formula	case	method	remark	result
amorphous InGaZnO4 of low density (5.24 g/cm³)	Ga atom (neighbours O at 1.82, 1.84, 1.87 and 1.88 Å; nearest metal Ga at 3.08 Å; 4.75 Å from the defect) at an O vacancy (charge +1; the missing O was bonded to 1 Ga and 2 Zn; nearest metals Ga at 1.9 Å, Zn at 2.3 Å, Zn at 2.3 Å, Zn at 3.1 Å and In at 3.7 Å)	HSE06 on r2SCAN geometries	a learned potential made the glass; this form is never the stable one in HSE06	local s spin magnetization inside the PAW sphere 0.006 electrons; atomic p spin population (PAW sphere) 0.006 electrons; d spin density integrated over the atom's PAW sphere 0.001 electrons
amorphous In-Ga oxide (In:Ga = 1:5)	Ga atom (neighbours O at 1.88, 1.92, 1.93, 1.96 and 2.04 Å; nearest metal Ga at 2.87 Å; 5.18 Å from the defect) at interstitial H (charge 0; as a hydroxyl; nearest metals Ga at 2.1 Å, Ga at 2.4 Å, In at 2.7 Å, Ga at 2.7 Å and Ga at 3.3 Å)	HSE06 on r2SCAN geometries	a learned potential made the glass; this form is never the stable one in HSE06	local s spin magnetization inside the PAW sphere 0.004 electrons; atomic p spin population (PAW sphere) 0.004 electrons; d spin density integrated over the atom's PAW sphere 0.001 electrons
Ga2O3 (amorphous)	O atom (neighbours Ga at 1.85 Å (which has 4 O), Ga at 1.97 Å (5 O), Ga at 1.99 Å (5 O); 1.47 Å from the defect) at an O vacancy (charge +1; the missing O was bonded to 3 Ga; nearest metals Ga at 1.7 Å, Ga at 2.1 Å, Ga at 2.4 Å, Ga at 3.2 Å and Ga at 3.4 Å)	HSE06 on r2SCAN geometries	a learned potential made the glass; this form is never the stable one in HSE06	local s spin magnetization inside the PAW sphere 0.012 electrons; atomic p spin population (PAW sphere) 0.059 electrons
amorphous 2:1:2 indium-gallium-zinc oxide	Zn atom (neighbours O at 1.95, 1.97 and 2.04 Å; nearest metal Zn at 2.82 Å; 1.81 Å from the defect) with the most spin in its sphere at an O vacancy (charge +1; the missing O was bonded to 2 In and 2 Zn; nearest metals Zn at 1.8 Å, Zn at 1.9 Å, In at 2.2 Å, In at 2.6 Å and Ga at 3.3 Å)	HSE06 on r2SCAN geometries	a learned potential made the glass; it may ionize in a larger cell; this form is never the stable one in HSE06	local s spin magnetization inside the PAW sphere 0.054 electrons; atomic p spin population (PAW sphere) 0.047 electrons; d spin density integrated over the atom's PAW sphere 0.008 electrons
amorphous Ga-Zn oxide (Ga:Zn = 5:1)	O atom (neighbours Ga at 1.80 Å (which has 3 O), Ga at 1.91 Å (5 O), Zn at 1.95 Å (5 O); 2.93 Å from the defect) at an O vacancy holding one H (charge 0; as H on metal; the missing O was bonded to 3 Ga; nearest metals Ga at 1.9 Å, Ga at 1.9 Å, Ga at 2.0 Å, Ga at 3.6 Å and Zn at 3.7 Å)	HSE06 on r2SCAN geometries	a learned potential made the glass; this form is never the stable one in HSE06	local s spin magnetization inside the PAW sphere 0.005 electrons; atomic p spin population (PAW sphere) 0.048 electrons
amorphous Ga-Zn oxide (Ga:Zn = 1:5)	O atom (neighbours Ga at 1.88 Å (which has 4 O), Ga at 1.89 Å (4 O), Zn at 2.06 Å (3 O), Zn at 2.31 Å (4 O); 3.66 Å from the defect) at an O vacancy holding one H (charge 0; as H on metal; the missing O was bonded to 1 Ga and 3 Zn; nearest metals Ga at 1.6 Å, Zn at 2.0 Å, Zn at 2.1 Å, Zn at 2.8 Å and Ga at 3.2 Å)	LAK on r2SCAN geometries	a learned potential made the glass; this form is never the stable one in HSE06	local s spin magnetization inside the PAW sphere 0.005 electrons; atomic p spin population (PAW sphere) 0.035 electrons
a-GaZnO (Ga:Zn = 1:1)	Ga atom (neighbours O at 1.88, 1.88 and 1.89 Å; nearest metal Zn at 2.94 Å; 1.81 Å from the defect) with the most spin in its sphere at an O vacancy (charge +1; the missing O was bonded to 2 Ga and 1 Zn; nearest metals Ga at 1.8 Å, Zn at 2.5 Å, Ga at 2.7 Å, Zn at 3.6 Å and Ga at 3.7 Å)	HSE06 on r2SCAN geometries	a learned potential made the glass; this form is never the stable one in HSE06	local s spin magnetization inside the PAW sphere 0.184 electrons; atomic p spin population (PAW sphere) 0.132 electrons; d spin density integrated over the atom's PAW sphere 0.003 electrons
a-InZnO (In:Zn = 1:2)	In atom (neighbours O at 2.05, 2.08, 2.10, 2.18 and 2.63 Å; nearest metal Zn at 2.89 Å; 2.15 Å from the defect) at an O vacancy (charge +1; the missing O was bonded to 2 In and 1 Zn; nearest metals Zn at 1.7 Å, In at 2.1 Å, In at 2.1 Å, Zn at 2.9 Å and Zn at 3.2 Å)	HSE06 on r2SCAN geometries	a learned potential made the glass; this form is never the stable one in HSE06	local s spin magnetization inside the PAW sphere 0.006 electrons; atomic p spin population (PAW sphere) 0.012 electrons; d spin density integrated over the atom's PAW sphere 0.013 electrons
amorphous In-Zn oxide (In:Zn = 1:1)	Zn atom (neighbours O at 1.92, 1.97, 2.00 and 2.18 Å; H at 1.72 Å; nearest metal Zn at 2.95 Å; 1.72 Å from the defect) at interstitial H (charge 0; as H on metal; nearest metals Zn at 1.7 Å, Zn at 1.8 Å, In at 2.4 Å, Zn at 3.2 Å and In at 3.3 Å)	LAK on r2SCAN geometries	a learned potential made the glass; the structure isn't a minimum in HSE06; this form is never the stable one in HSE06	local s spin magnetization inside the PAW sphere -0.009 electrons; atomic p spin population (PAW sphere) 0.001 electrons; d spin density integrated over the atom's PAW sphere 0.079 electrons
amorphous In-Ga-Zn oxide (In:Ga:Zn = 2:1:1)	H atom (neighbours Zn at 1.63 Å (which has 3 O), In at 2.09 Å (5 O); nearest O at 2.24 and 2.50 Å; H at 1.94 Å) with the most spin in its sphere at an O vacancy holding two H (charge +1; as two H on metals; the missing O was bonded to 1 In, 1 Ga and 1 Zn; nearest metals Zn at 1.7 Å, Ga at 2.0 Å, In at 2.3 Å, Ga at 2.8 Å and Zn at 3.6 Å)	LAK on r2SCAN geometries	a learned potential made the glass; the structure isn't a minimum in HSE06; this form is never the stable one in HSE06	local s spin magnetization inside the PAW sphere 0.166 electrons
amorphous 1:4:1 indium-gallium-zinc oxide	Ga atom (neighbours O at 1.85, 1.86, 1.86 and 1.87 Å; nearest metal Ga at 3.09 Å; 2.93 Å from the defect) at interstitial H (charge 0; as H on metal; nearest metals Zn at 1.7 Å, Zn at 1.8 Å, Ga at 2.9 Å, Ga at 3.0 Å and In at 3.1 Å)	HSE06 on r2SCAN geometries	a learned potential made the glass; the structure isn't a minimum in HSE06; this form is never the stable one in HSE06	local s spin magnetization inside the PAW sphere -0.001 electrons; atomic p spin population (PAW sphere) -0.002 electrons; d spin density integrated over the atom's PAW sphere 0.000 electrons
a-InZnO (In:Zn = 5:1)	In atom (neighbours O at 2.12, 2.17, 2.20, 2.24, 2.26 and 2.34 Å; nearest metal Zn at 3.09 Å; 5.13 Å from the defect) at an O vacancy (charge +1; the missing O was bonded to 3 In; nearest metals In at 2.1 Å, In at 2.5 Å, In at 2.6 Å, In at 3.1 Å and In at 3.3 Å)	r2SCAN meta-GGA	a learned potential made the glass; it may ionize in a larger cell; this form is never the stable one in HSE06	local s spin magnetization inside the PAW sphere 0.009 electrons; atomic p spin population (PAW sphere) 0.002 electrons; d spin density integrated over the atom's PAW sphere 0.000 electrons